* amorphous InGaZnO4 with a low mass density of 4.75 g cm⁻³, O atom (bonded to 1 Ga and 2 Zn at 1.81 to 1.92 Å) (the higher in coupling of 2 such), no defects, quench #4: r2SCAN meta-GGA (remark: such values missed their lab check; a learned potential made the glass) ¹⁷O NMR quadrupolar coupling parameter C_Q 4.83 MHz, EFG asymmetry parameter η 0.69